Simulation summary

LuZrSb (I4/mmm, no. 139) was studied in r2SCAN, where its real part of the dielectric constant at a wavelength of 633 nm equals 5.0 and its ε<sub>2</sub> at 633 nm equals 12.
AgMo<sub>6</sub>Se<sub>6</sub> (C2/m, no. 12) was studied in r2SCAN+rVV10, where its real part of the dielectric constant at a wavelength of 633 nm equals 19 and its ε<sub>2</sub> at 633 nm equals 8.2.
Zr4PdPt3 (Pm) was studied in r2SCAN, where its real part of the dielectric constant at a wavelength of 633 nm equals 1.7 and its ε<sub>2</sub> at 633 nm equals 20.
Sc<sub>6</sub>MgIn (P4/mmm, no. 123) was studied in r2SCAN, where its real part of the dielectric constant at a wavelength of 633 nm equals -5.9 and its ε<sub>2</sub> at 633 nm equals 13.
ZrTi<sub>2</sub>PdN (P4/mmm, no. 123) was studied in r2SCAN, where its real part of the dielectric constant at a wavelength of 633 nm equals 2.1 and its ε<sub>2</sub> at 633 nm equals 16.
Within r2SCAN, ZrFeAl<sub>5</sub> (P4/mmm, no. 123) is found to have a real part of the dielectric constant at a wavelength of 633 nm of 4.0 and an ε<sub>2</sub> at 633 nm of 17.
Within r2SCAN, CrNiPt<sub>2</sub> (I4/mmm, no. 139) is found to have a real part of the dielectric constant at a wavelength of 633 nm of -6.1 and an ε<sub>2</sub> at 633 nm of 20.
Within r2SCAN, AuAlBi (P4/nmm, no. 129) is found to have a real part of the dielectric constant at a wavelength of 633 nm of -15 and an ε<sub>2</sub> at 633 nm of 26.
Within r2SCAN, Ag2Al (Cm) is found to have a real part of the dielectric constant at a wavelength of 633 nm of -11 and an ε<sub>2</sub> at 633 nm of 20.
Within r2SCAN, Y<sub>4</sub>Ru<sub>2</sub>CuZn (R-3m, no. 166) is found to have a real part of the dielectric constant at a wavelength of 633 nm of -1.5 and an ε<sub>2</sub> at 633 nm of 14.
Ca<sub>3</sub>Au<sub>2</sub>In<sub>3</sub> (P-62m, no. 189) was studied in r2SCAN, where its real part of the dielectric constant at a wavelength of 633 nm equals -13 and its ε<sub>2</sub> at 633 nm equals 15.
Within r2SCAN, Ba<sub>2</sub>PtAu (Amm2, no. 38) is found to have a real part of the dielectric constant at a wavelength of 633 nm of 5.7 and an ε<sub>2</sub> at 633 nm of 15.
Within r2SCAN, SrAgIn<sub>2</sub> (Cmcm, no. 63) is found to have a real part of the dielectric constant at a wavelength of 633 nm of -2.8 and an ε<sub>2</sub> at 633 nm of 21.
Ca<sub>2</sub>IrPdAl<sub>4</sub> (Amm2, no. 38) was studied in r2SCAN, where its real part of the dielectric constant at a wavelength of 633 nm equals -6.2 and its ε<sub>2</sub> at 633 nm equals 8.9.
Hf<sub>4</sub>AgAuN<sub>2</sub> (Amm2, no. 38) was studied in r2SCAN, where its real part of the dielectric constant at a wavelength of 633 nm equals -0.21 and its ε<sub>2</sub> at 633 nm equals 23.
Within r2SCAN, Ti<sub>5</sub>Ge<sub>3</sub>N (P6<sub>3</sub>/mcm, no. 193) is found to have a real part of the dielectric constant at a wavelength of 633 nm of 4.6 and an ε<sub>2</sub> at 633 nm of 19.